First-principles data

Task: estimate the r2SCAN result for ScTaGe (I4/mmm).
Answer: D_calc 8.74 g cm⁻³, energy of cohesion 5.93 eV atom⁻¹ and DOS at EF 0.673 per eV per atom

Q: What does r²SCAN+U give for VB2O4 (P21)?
A: The D_calc is 3.90 g cm⁻³ and the energy relative to competing phases is 65 meV per atom.

Task: estimate the r2SCAN result for YAg3PdO4 (P1).
Answer: D_calc 7.00 g cm⁻³, energy relative to competing phases 104 meV per atom, energy of cohesion 4.37 eV atom⁻¹ and DOS at EF 0.08 per eV per atom

Q: What does r2SCAN give for TiGe3N5 (P3m1)?
A: The D_calc is 5.10 g cm⁻³, the energy relative to competing phases is 90 meV per atom and the energy of cohesion is 4.95 eV atom⁻¹.

Q: What does r²SCAN+rVV10 give for K3TlAt4 (P63/mmc)?
A: The D_calc is 4.21 g cm⁻³ and the energy relative to competing phases is 107 meV per atom.

Q: What does HSE06 give for MgOs2O6 (Pnn2)?
A: The D_calc is 8.11 g cm⁻³.

Task: estimate the r2SCAN result for Sr3AlWN5 (P-1).
Answer: D_calc 5.50 g cm⁻³, energy relative to competing phases 33 meV per atom and energy of cohesion 5.33 eV atom⁻¹

Task: estimate the r²SCAN+rVV10 result for La2HfO4 (Pbam).
Answer: D_calc 8.33 g cm⁻³, energy relative to competing phases 105 meV per atom, energy of cohesion 7.22 eV atom⁻¹ and DOS at EF 0.03 per eV per atom

Task: estimate the r2SCAN result for ScMoN2 (P-4m2).
Answer: D_calc 6.60 g cm⁻³, energy relative to competing phases 15 meV per atom and energy of cohesion 6.16 eV atom⁻¹

Q: What does r2SCAN give for ZrTiCr2Ge2 (P21/m)?
A: The D_calc is 6.61 g cm⁻³, the energy relative to competing phases is 48 meV per atom, the energy of cohesion is 4.69 eV atom⁻¹ and the DOS at EF is 0.54 per eV per atom.

Q: What does r2SCAN give for GdV (C2/c)?
A: The D_calc is 7.22 g cm⁻³, the energy relative to competing phases is 48 meV per atom, the energy of cohesion is 4.30 eV atom⁻¹ and the DOS at EF is 0.96 per eV per atom.

Q: What does r2SCAN give for Hf2GaN (P63/mmc)?
A: The D_calc is 11.90 g cm⁻³, the energy of cohesion is 6.30 eV atom⁻¹ and the DOS at EF is 0.287 per eV per atom.

Q: What does r²SCAN+rVV10 give for BiScIrO6 (P2)?
A: The D_calc is 8.01 g cm⁻³, the energy relative to competing phases is 45 meV per atom, the energy of cohesion is 5.28 eV atom⁻¹ and the DOS at EF is 0.27 per eV per atom.

Task: estimate the r²SCAN+rVV10 result for Y2Mg3P4 (P2/m).
Answer: D_calc 3.31 g cm⁻³, energy relative to competing phases 30 meV per atom, energy of cohesion 4.41 eV atom⁻¹ and DOS at EF 0.03 per eV per atom

Q: What does r²SCAN+U give for TiTaO3 (P1)?
A: The D_calc is 7.83 g cm⁻³ and the energy relative to competing phases is 79 meV per atom.

Task: estimate the r2SCAN result for Y6CrGe (P21/m).
Answer: D_calc 4.69 g cm⁻³, energy relative to competing phases 103 meV per atom, energy of cohesion 4.22 eV atom⁻¹ and DOS at EF 0.77 per eV per atom

Task: estimate the r2SCAN result for Ru3O4 (P2/m).
Answer: D_calc 7.94 g cm⁻³, energy relative to competing phases 74 meV per atom and DOS at EF 0.49 per eV per atom

Q: What does r²SCAN+rVV10 give for La2AlSe5 (Cm)?
A: The D_calc is 5.36 g cm⁻³, the energy relative to competing phases is 17 meV per atom and the energy of cohesion is 5.03 eV atom⁻¹.

Q: What does r2SCAN give for MgInZrN3 (Imm2)?
A: The D_calc is 6.38 g cm⁻³, the energy relative to competing phases is 105 meV per atom and the energy of cohesion is 5.03 eV atom⁻¹.

Q: What does r2SCAN give for SrO2 (I4/m)?
A: The D_calc is 3.47 g cm⁻³, the energy relative to competing phases is 82 meV per atom and the energy of cohesion is 4.51 eV atom⁻¹.
Experiment gives SrO2 (I4/mmm) a density of 4.78 g/cm³.

Task: estimate the r2SCAN result for YIn3O3 (P6/mmm).
Answer: D_calc 5.20 g cm⁻³, energy relative to competing phases 186 meV per atom, energy of cohesion 4.69 eV atom⁻¹ and DOS at EF 0.14 per eV per atom

Task: estimate the r²SCAN+U+rVV10 result for Co2In2ZrTeO10 (P21).
Answer: D_calc 6.53 g cm⁻³

Task: estimate the r2SCAN result for Zr3Nb2Ge3 (C2/m).
Answer: D_calc 7.65 g cm⁻³, energy relative to competing phases 92 meV per atom, energy of cohesion 5.93 eV atom⁻¹ and DOS at EF 0.48 per eV per atom

Task: estimate the r²SCAN+U result for La2MgNiO5 (P21/m).
Answer: D_calc 6.04 g cm⁻³